Calculated properties

beta-elemental tin, +1% uniaxial deformation along [001] | HSE06 | density of electronic states g(E) within roughly 0.2 eV on either side of the Fermi level: 0.414 states/eV per atom | mean carrier speed at the Fermi energy: 14.27 10⁵ m/s | energy relative to the unstrained structure: 0.614 meV per atom | uniaxial stress σ (positive in tension): 0.828 GPa
Ta3Cr2 (I4/mmm, no. 139) | PET-OMat-S (machine-learned potential) (remark: without LO-TO splitting) | ω_max(Γ): 271 cm⁻¹
boron bromide (P6_3/m, no. 176), at 1 GPa | PET-OMAD-S+D3(BJ) (machine-learned potential) | frequency of the lowest Γ-point optical mode (negative values denote imaginary frequencies): 46.30 cm⁻¹
Hg3GeO4 (P1, no. 1) | rVV10 | frequency of the lowest Γ-point optical mode (negative values denote imaginary frequencies): 43.45 cm⁻¹